DFT results

Compound; Space group; Case; Functional; Remark; Result
HfSn3O8; Cmmm; at 3 GPa; SCAN; -; conduction-band effective mass 0.23 m₀
CuPt; P6̄m2; -; r²SCAN; -; calculated band gap 0.0 eV
D023 Pd₃In; -; starting from I4/mmm structure 1; GGA-PBEsol; -; incompressibility 173 GPa
TaCo₂Ag; Fm3̄m; in the unit cell of TaRu₂Ag; GGA-PBE; doubtful; electronic density of states near the Fermi level (within about 0.2 eV) 0.553 states/eV per atom
YInGa2N4; Cm; -; PET-OMat-S (machine-learned potential); -; formation energy from the elements -0.3 eV/atom
TaVNb₂O₁₀; Cm; -; vdW-DF-cx; doubtful: the cells may differ in a second way, such as a distortion that only some of them made, so their differences needn't come from the stated change; conduction-band effective mass 0.82 m₀
AlIn₃Sb₂N₂; Cmm2; P = 3 GPa; GGA-PBEsol; -; "length of lattice vector a 6.608 angstrom; b-axis length 8.465 angstrom; c-axis lattice parameter 5.985 angstrom; mass per unit volume 6.379 g/cc; mean distance to the closest neighbouring atom 2.199 angstrom; ⟨dNN⟩ (N site, 4-fold coordination) 2.129 angstrom"
Co₃NiPt₄; Im3̄m; -; BLYP; -; magnetization M 1.0 μ_B/atom
SnSb; P6/mmm; P = 6 GPa; LDA; -; lowest zone-center optical phonon frequency (negative if imaginary) 22.76 cm^-1
Al₃PAsSb; P3m1; P = 8 GPa; r²SCAN; -; conduction-band effective mass 0.32 m₀
ordered Zr₀.₅Ti₀.₅O₂; Pmn2₁; biaxial ε∥ = -1.6%, (010) plane; GGA-PBEsol; -; "strain energy 4.449 meV atom⁻¹; direction-averaged in-plane stress σip (positive for tension) -2.182 GPa"
Cs₂PNO₆; Pm; -; LDA; -; calculated band gap 2.9 eV